the reaction cyclo[CH(SiI3)CHCHCHCH]* → (Cp)* + SiI3* on Co/Si-terminated CoSi2(110)
functional: rev-vdW-DF2
remark: this method missed its lab check
activation energy from the adsorbed reactant: 0.85 eV
E_TS − E(gas-phase reactant): -0.91 eV

dissociation of adsorbed Si3H8 into adsorbed SiH3SiH2SiH2 and H on Co/Si-terminated CoSi(100) at a preadsorbed Si coverage of 13.7 nm⁻², periodic surface cell of 1.17 square nanometres
functional: RPBE//rev-vdW-DF2
remark: the reactant is unbound in this method, so this means little
activation energy from the adsorbed reactant: 0.87 eV

elementary reaction cyclo[CH(SiH3)CHCHCHCH]_ads → cyclo[CH(SiH2)CHCHCHCH]_ads + H_ads over Mo/Si-terminated tetragonal-phase MoSi2(110)
functional: rev-vdW-DF2
remark: this method missed its lab check; an earlier saddle may be higher
activation energy from the adsorbed reactant: 0.23 eV
E_TS − E(gas-phase reactant): -2.23 eV

the reaction Ta((CH3)3CN)(HN(CH3)2)(NH2)* → Ta((CH3)3CN)(NH2)* + HN(CH3)2* on N-terminated ε-TaN(10-11)
functional: r2SCAN+rVV10//rev-vdW-DF2
remark: the same calculation in rev-vdW-DF2 missed its lab check; the saddle is mainly another motion than the bond's breaking
activation energy from the adsorbed reactant: 1.48 eV